Calculated properties

formula  system  functional  remark  ⟨d⟩ of the stretching bonds [Å]
α-cristobalite SiO2(101) with 4.9 single silanols per nm²  band of the Al-O stretch of OH bonded to Al and Hf (mixed with the Hf-O stretch of OH bonded to Al and Hf; Hf-O stretch of OH bonded to Hf and Si; one mode per cell) at the reacting site after the step Hf-O-H* + AlMe3 → Hf-O-AlMe2* + CH4 (earlier: HfCl4 binds at O-H and loses Cl as HCl, then H2O replaces the grafted group's Cl with OH, releasing HCl (three times)), 1.6 nm² cell  DFT (PBEsol)  the product may have lower forms  1.913